At the LAK on r²SCAN geometries level, a Zn atom (neighbours O at 1.97, 1.98, 1.99 and 2.01 Å; nearest metal Ga at 2.83 Å; 5.25 Å from the defect) at an O vacancy holding one H (charge 0; as H on metal; the missing O was bonded to 4 Zn; nearest metals Zn at 1.5 Å, Zn at 2.3 Å, Zn at 2.9 Å, Zn at 3.1 Å and Zn at 3.2 Å) in amorphous InGaZnO_x (In/Ga/Zn molar ratio 1/1/4) (remark: not checked against measurements; a learned potential made the glass; it may ionize in a larger cell; the isotropic part lacks core polarization; this form is never the stable one in HSE06) shows an isotropic ⁶⁷Zn hyperfine coupling of 25.7 MHz, a principal ⁶⁷Zn hyperfine value (smallest in size) of 25.1 MHz, a principal ⁶⁷Zn hyperfine value (middle in size) of 25.2 MHz and a principal ⁶⁷Zn hyperfine value (largest in size) of 27.0 MHz.
At the DFT (r2SCAN) level, the Σ3 (112)[1-10] symmetric tilt grain boundary in fluorite CoSi2 (remark: may include another fault beside the boundary; a lower structure may exist) shows a radius of the largest interstitial hole, to the nearest nucleus of 2.33 Å.
According to r²SCAN+rVV10, O/m-HfO2(001) (bare surface) (0.95/nm² coverage) (remark: the surface is metastable, as it has a lower form) has a deformation energy of the surface of 1.14 eV, an interaction energy of the deformed adsorbate and surface of -4.14 eV, a nonlocal dispersion term of the adsorption energy of -0.12 eV, a zero-point energy change on adsorption of 0.08 eV and a highest harmonic wavenumber of the adsorbate of 871 cm-1.
According to r²SCAN ΔSCF, a substitutional Bi atom paired with a substitutional S atom in elemental silicon (Si) (charge +1, atom: S with 3 Si at 2.30 Å, part of the defect) (remark: such values missed their lab check, which had only other elements; one k-point can split like atoms by about 0.3 eV) has an initial-state part of the S 2p shift (relative to S on Si's site at charge 0) of -0.10 eV.
At the PBEsol + dilute-defect thermodynamics level, Al2Ti [Cmmm] (0.2 at.% excess Ti, with the a axis shorter than b) (remark: the same calculation in r2SCAN missed its lab check on diffusion in compounds; a lower path may exist) shows an effective activation energy at 300 °C of diffusion by the divacancy, formation plus migration (along b) of 4.88 eV and an effective activation energy at 300 °C of diffusion by the Ti interstitial, formation plus migration (along b) of 5.28 eV.
According to r²SCAN on HSE06 geometries, N in an interstitial position in β-gallium sesquioxide [C2/m] (charge 0, spin 1/2, about C1 symmetry, nucleus: N with 1 O at 1.32 Å and 2 Ga at 1.89 to 1.94 Å, part of the defect and with the most spin) (remark: in a test radical the isotropic part was over 25% off the all-electron value) has an isotropic ¹⁴N hyperfine coupling a of 50.0 MHz and an axial ¹⁴N hyperfine coupling b (A∥ = a + 2b) of 36.1 MHz.
At the DFT (r2SCAN) level, the fcc Cu Σ17(410)[001] STGB with a solute Cl atom (1 solute atom per 0.79 nm²) (remark: only its sign was checked against measurements) shows a Rice-Wang change in the work of separation per solute atom (negative if embrittling) (solute left where the cleavage finds it) of -2.83 eV and a change in the work of separation per area (solute left where the cleavage finds it) of -0.57 J/m².
At the DFT (LDA) level, polar orthorhombic (Pca21) HfO2 with Al on 6.25% of the cation sites and compensating vacancies on 1.56% of the O sites ((001) film, +1% biaxial strain, Hf30Al2O63 SQS cell, single domain, axis 1 = long axis, axis 3 ∥ P (fluorite reference)) (remark: not checked against measurements) shows an elastic constant C44 of 72 GPa, an elastic constant C55 of 57 GPa and an elastic constant C66 of 102 GPa.
At the DFT (r2SCAN) level, elemental rhodium (Rh) [Fm-3m] (triaxial tension, σ_1 = σ_2 = σ_3) (remark: run without spin, though a magnetic state lies lower at the highest stress; past the first instability in r2SCAN) shows a strain energy (at 10% mean linear strain) of 726.8 meV/atom, a strain energy (at 12% mean linear strain) of 970.0 meV/atom, a strain energy (at 14% mean linear strain) of 1225.1 meV/atom, a strain energy (at 16% mean linear strain) of 1486.5 meV/atom and a strain energy (at 18% mean linear strain) of 1749.8 meV/atom.
At the TASK on r²SCAN geometries level, Si3Ge (space group P-4m2) with 4.17% of the Si atoms replaced by Al (1.5×10²¹ cm⁻³) (ordered alloy, periodic array of neutral dopants, site beside 2 Si and 2 Ge, at the undoped r2SCAN lattice, site symmetry mm2, no spin-orbit coupling) (remark: the same calculation in HSE06 missed its lab check; another form is close in energy, and other methods may prefer it) shows an optical effective mass along c (undoped host with as many holes in rigid bands) of 0.344 m_e and an optical effective mass perpendicular to c (undoped host with as many holes in rigid bands) of 0.343 m_e.
At the ωB97M-V/SMD//B3LYP-D4 with no outer waters level, the aqueous conversion of [Fe(C6H4O2)(H2O)4]⁺ (octahedral, sextet, ligand bound by 2 phenolic O) to [Fe(C6H4O2)(H2O)3]⁺ (trigonal bipyramidal, sextet, ligand bound by 2 phenolic O) (balanced by liquid water; ligand, in any protonation state: catecholate) (remark: not checked against measurements; a ligand is largely a radical, so the oxidation state is only formal) shows a standard Gibbs energy change at 25 °C of 10.7 kJ/mol.
According to scalar-relativistic r²SCAN, an isolated pair of neutral O and Cu atoms (lowest electronic state found, relative to the separate atoms) (remark: not checked against measurements) has an interaction energy (1.5 Å apart) of -2.702 eV.
At the r²SCAN + dilute-defect thermodynamics level, interstitial Ti in pentatitanium trisilicide (Ti5Si3) [P63/mcm] (one host Si atom pushed out of its lattice position) (remark: not checked against measurements) shows an effective formation energy at low temperature (stoichiometric crystal) of 2.78 eV.
At the r²SCAN+rVV10 level, a substrate-free ultrathin film of anatase-type TiO2 (parent space group I41/amd, (112) orientation, 6 cation layers) (1 O replaced by 2 Cl apiece on each surface per 29 Å² cell) (remark: not checked against measurements; the k-mesh can miss a band edge) shows an ionisation energy (mean of both faces) of 8.05 eV, an electron affinity (mean of both faces) of 5.98 eV and a theoretical band gap (counting any surface states) of 2.1 eV.
According to LAK on r²SCAN geometries, an In atom (with a share of the trapped electrons; neighbours O at 2.03, 2.15, 2.16 and 2.29 Å; nearest metal In at 3.01 Å; 1.93 Å from the defect) at an O vacancy (charge 0; the missing O was bonded to 4 In; nearest metals In at 1.9 Å, In at 2.1 Å, In at 2.3 Å, In at 2.3 Å and In at 3.4 Å) in amorphous In-Ga-Zn oxide (In:Ga:Zn = 10:1:1) (remark: such values missed their lab check, which had only other elements; a learned potential made the glass) has a quadrupole coupling C_Q of ¹¹⁵In of -173 MHz and a field-gradient asymmetry η of 0.54.
According to B3LYP-D4/C-PCM, Si-N bond breaking by H3PO4(aq) in SiCN modeled as a Si(CH3)2(NH2)-NHSiH3 cluster (associative attack at 1 molar etchant, with 3 more water molecules included explicitly) (remark: this method missed its lab check; ωB97M-V's Si-N barriers are far below those from measured etch rates) has a Gibbs energy rise at 25 °C (between the two points that set ωB97M-V's barrier) of 39.8 kJ/mol.
At the ωB97X-D3(BJ) level, gaseous B(SiMe3)Cl2⁻ (doublet, anion of: dichloro(trimethylsilyl)borane) shows a Hirshfeld charge on the B atom of -0.19 e, a Hirshfeld charge on the trimethylsilyl ligand of -0.29 e, a Hirshfeld charge on each Cl atom of -0.26 e, a Hirshfeld spin population on the B atom of 0.58, a Hirshfeld spin population on the trimethylsilyl ligand of 0.20 and a Hirshfeld spin population on each Cl atom of 0.11.
At the HSE06 ΔSCF level, an O atom (bonded to 1 H at 0.97 Å, 1 Al at 1.94 Å, 1 Cu at 2.09 Å and 1 Ga at 2.10 Å; bonded to the added H and Cu; 0.7 Å into the amorphous InGaZnO4 from the interface) at Cu on Ga's site with added H (charge 0; spin moment 1 μB; 1.6 Å into the amorphous InGaZnO4 from the interface) in a stack of amorphous InGaZnO4 with an amorphous Al2O3 overlayer (remark: atoms' shifts narrowly missed their lab check; one small model of the interface; the mean of any spin-split line) shows a core-level O 1s binding-energy shift (relative to the mean line inside the amorphous InGaZnO4 without the defect) of 1.36 eV.
According to DFT (r2SCAN), an O atom (bonded to 3 In and 1 Ga; 3.43 Å from the defect) at interstitial H (charge -1; as a hydroxyl; nearest metals Ga at 2.2 Å, Ga at 2.5 Å, Ga at 2.7 Å, Zn at 2.8 Å and In at 3.0 Å) in InGaZnO4 (amorphous) (remark: not checked against measurements; a learned potential made the glass; metals trap two of the electrons, and in HSE06 such forms are almost never as stable as charge +1; includes a lasting rearrangement of the glass; without the cell's charged background, about 0.2 eV higher per unit of positive charge; with the core hole its sign may differ) has an initial-state O 1s binding-energy shift (relative to its element's mean in the defect-free film) of 0.10 eV and an initial-state O 1s binding-energy shift (relative to the same atom without the defect) of -0.14 eV.
According to harmonic transition-state theory on optB88-vdW//rev-vdW-DF2, the bond-breaking step MoO(C6H6)* → Mo(C6H6)* + O* on oxygen-precovered molybdenum (110), 10.7 O nm⁻² (1.12 nm² of surface per periodic cell) (remark: the same calculation in rev-vdW-DF2 missed its lab check on clean surfaces' barriers; the layer rearranges into a higher form than its reference, and a lower one may exist; the layer has a lower arrangement that the search missed; the barrier may be far too high, as the path may not begin at the reactant's lowest pose; only an estimate, as no saddle converged; may be too fast, as any rise to the separated fragments isn't counted) has a log10 of the forward rate constant in s⁻¹ (200 °C) of -4.1, a log10 of the forward rate constant in s⁻¹ (300 °C) of -1.1 and a log10 of the forward rate constant in s⁻¹ (400 °C) of 0.9.
At the r²SCAN+rVV10 level, wurtzite GaN with Sc on 16.7% of the cation sites ((0001) film at -1% biaxial strain, one quasi-random Ga40Sc8N48 cell) shows an effective coordination number of Ga of 4.0, a mean bond length of Ga of 1.943 Å, an effective coordination number of Sc of 4.0, a mean bond length of Sc of 2.060 Å, an effective coordination number of N of 3.9 and a mean bond length of N of 1.957 Å.
At the HSE06+D3(BJ) level, the hydrogen interstitial (H_i) in the vicinity of the monolayer MoS2/a-HfO2 interface (0.2 Å from interface 1 in a-HfO2, bonded to 1 O for q = +1 and to 1 Hf for q = -1) (remark: one site in one model; one charge is only metastable; this method missed its lab check) shows a transition level above valence band of monolayer MoS2 (+1/-1) of 2.73 eV, a transition level below conduction band of monolayer MoS2 (+1/-1) of -0.61 eV, a transition level above valence band of amorphous HfO2 (+1/-1) of 3.55 eV and a transition level below conduction band of amorphous HfO2 (+1/-1) of 2.00 eV.
At the DFT (PBEsol) level, Cr on the Ga site in gallium mononitride (GaN) (q = +1, spin state 2S = 2) (remark: from a small supercell, whose images affect the defect strongly) shows an on-site force constant of Cr (softest direction) of 21.3 eV/Å², an on-site force constant of Cr (intermediate direction) of 23.1 eV/Å² and an on-site force constant of Cr (stiffest direction) of 23.1 eV/Å².
At the DFT (r2SCAN) level, RuAl (CsCl prototype), Σ5 (210)[001] symmetric tilt grain boundary, interstitial N (most favorable interstitial site, 1 solute per 1.19 nm² of boundary) (remark: not checked against measurements) shows a segregation energy from an interstitial site in bulk RuAl (negative if bound) of -0.13 eV.